According to r²SCAN, NbAu$_4$ (space group I4/m) has an a of 6.408 Å, a c of 4.238 Å, a mass per unit volume of 16.81 g/cm³ and an average nearest-neighbor distance of 2.844 Å.

At the r²SCAN level, MoRuSi (space group P$\bar{6}$m2) shows a density of electronic states g(E) within roughly 0.2 eV on either side of the Fermi level of 0.342 states/eV per atom, an avg. Fermi velocity v$_F$ of 5.615 10⁵ m/s, a Hill shear modulus of 94.37 GPa, an E$_{VRH}$ of 253.4 GPa, a C$_{11}$ of 443.6 GPa and a C$_{12}$ of 308.5 GPa.

At the SevenNet-0 (machine-learned potential) level, Cs$_2$RbNbOF$_5$ (space group I4mm) (+1% biaxial strain in the (100) plane) shows a volume of 21.9 A^3/atom.

At the PET-OMat-S (machine-learned potential) level, Rh$_3$Ni$_3$Ru$_2$Al$_8$ (space group P4/mmm) (P4/mmm order with 83% unlike pairs) shows an energy difference ΔE with respect to the P4/mmm arrangement having 50% dissimilar-atom pairs of 16.95 meV/atom.

At the r²SCAN level, Cs$_3$Ag$_2$Cl$_3$IBr (space group I$\bar{4}$m2) shows a volume of 39.3 A^3/atom.

At the GGA-PBEsol level, Ba$_2$BiNbO$_6$ (space group C2/m) (remark: doubtful) shows a hole effective mass m$_h$* harmonically averaged over directions of 0.398 m0.

According to GGA-PBEsol, PtCu6 (space group R-3) has a C$_{33}$ of 304.5 GPa, a C$_{44}$ of 47.66 GPa, a VRH Poisson's ratio of 0.359, a polycrystalline longitudinal elastic wave velocity v$_l$ of 4.765 km s⁻¹, a transverse wave speed c$_T$ in a polycrystalline solid of 2.236 km s⁻¹ and a Debye temperature derived from elastic moduli of 327.8 K.

According to GGA-PBEsol, Hf$_3$Ta$_2$WN$_6$ (space group P3m1) (+3% uniaxial strain along [11-20], other dimensions held) has a density of electronic states g(E) within roughly 0.4 eV on either side of the Fermi level of 0.344 states/eV per atom, a strain energy E$_s$ of 16.16 meV/atom and a uniaxial tensile stress (negative in compression) of 15.83 GPa.

At the HSE03+SOC level, C$_4$H$_5$N$_3$Se (space group P$\bar{1}$) shows a theoretical band gap of 4.28 eV.

At the MVS level, magnesia (space group R3m) shows a theoretical band gap of 4.60 eV. In experiments on MgO (magnesia, Fm-3m), the band gap is 7.8 eV.

According to SevenNet-0 (machine-learned potential), CaTl$_2$CdF$_6$ (space group P4/mmm) (at 3 GPa) has a volume of 17.4 A^3/atom.

According to GGA-PBEsol, Mn$_3$FeSn$_2$F$_{12}$ (space group C2) has a magnetization M of 1.06 Bohr magnetons per atom.